Q: What does r²SCAN on r²SCAN+rVV10 geometries give for a C atom (in a molecule with no bond to the surface; bonded to 2 O and C) of intact adsorbed acetic acid on α-cristobalite SiO₂(101) surface with 2.4 OSi(CH3)3 and 2.4 OH groups per nm² (coverage 0.61 per nm²) (remark: one of several forms of this termination; at best metastable, as a reacted form is lower)?
A: The initial-state Bader charge of C (no core hole) is 1.62 e.

Q: What does r²SCAN on r²SCAN+rVV10 geometries give for a C atom (bonded to 3 H and C) of intact adsorbed BuNH2 on amorphous HfO₂ with 6.7 OH groups/nm² (coverage 0.84 per nm²) (remark: one small patch, and a learned potential made the glass)?
A: The initial-state Bader charge of C (no core hole) is -0.02 e, the Bader atomic charge q(C) in the core-hole final state, hole charge counted is -1.10 e and the adsorbate Bader electron gain in the core-hole state (overstates charge transfer) is 0.07.

Q: What does r²SCAN on r²SCAN+rVV10 geometries give for a C atom (in C2H6N; bonded to 3 H and N; one of 2 alike) of reacted SiH(NMe2)3 (split into C4H13N2Si (on Si) and C2H6N (on Si)) on bare Si(100) p(2×2) surface with tilted dimers (coverage 0.85 per nm²) (remark: other products may be lower)?
A: The initial-state Bader charge of C (no core hole) is 0.36 e, the Bader atomic charge q(C) in the core-hole final state, hole charge counted is -0.77 e, the adsorbate Bader electron gain in the core-hole state (overstates charge transfer) is 0.16 and the spread of the C 1s initial-state shifts across like atoms (highest minus lowest) is 0.16 eV.

Q: What does r²SCAN on r²SCAN+rVV10 geometries give for a C atom (bonded to O and Mo, and to Ir of the surface; one of 3 alike) of intact adsorbed Mo(CO)6 on clean Ir(111) (coverage 0.98 per nm²) (remark: at best metastable, as a reacted form is lower)?
A: The initial-state Bader charge of C (no core hole) is 0.83 e, the Bader atomic charge q(C) in the core-hole final state, hole charge counted is 0.13 e, the adsorbate Bader electron gain in the core-hole state (overstates charge transfer) is 1.05 and the spread of the C 1s initial-state shifts across like atoms (highest minus lowest) is 0.12 eV.

Q: What does r²SCAN on r²SCAN+rVV10 geometries give for a C atom (in C7H9; bonded to 3 H and C) of the adsorbed product of the step Ru(EtCp)2 → Ru(EtCp)* + EtCp* on Ru(0001), with a quarter layer of O in hcp hollows (2×2) (coverage 0.99 per nm²) (remark: the product may have lower forms)?
A: The initial-state Bader charge of C (no core hole) is 0.02 e.

Task: estimate the r²SCAN on r²SCAN+rVV10 geometries result for a C atom (bonded to 3 H and Al; one of 2 alike) of intact adsorbed AlHMe2 on amorphous Al₂O₃ with 7.2 OH groups/nm² (coverage 0.90 per nm²) (remark: one small patch, and a learned potential made the glass; the surface is metastable, as it has a lower form; a bond of the surface opens).
Answer: initial-state Bader charge of C (no core hole) -0.70 e, Bader atomic charge q(C) in the core-hole final state, hole charge counted -1.35 e, adsorbate Bader electron gain in the core-hole state (overstates charge transfer) 0.08 and spread of the C 1s initial-state shifts across like atoms (highest minus lowest) 0.22 eV

Q: What does r2SCAN give for Si-site C complexed with a H interstitial defect in β-Si₃N₄ (charge -3, atom: C with 1 H at 1.07 Å, 2 N at 1.51 to 1.53 Å and 1 Si at 2.00 Å, part of the defect)?
A: The ground-state partial charge on carbon from Bader analysis is -0.04 e.

Task: estimate the r²SCAN on r²SCAN+rVV10 geometries result for a C atom (bonded to O and 2 C, and to Mo of the surface) of intact adsorbed acetone on clean Mo(110) (coverage 0.89 per nm²).
Answer: initial-state Bader charge of C (no core hole) 0.17 e, Bader atomic charge q(C) in the core-hole final state, hole charge counted -0.63 e and adsorbate Bader electron gain in the core-hole state (overstates charge transfer) 0.72

Q: What does r²SCAN on r²SCAN+rVV10 geometries give for a C atom (bonded to 2 N and C) of gaseous N,N'-dimethylacetamidine (HMe-amd) (isolated molecule)?
A: The initial-state Bader charge of C (no core hole) is 1.26 e and the Bader atomic charge q(C) in the core-hole final state, hole charge counted is -0.17 e.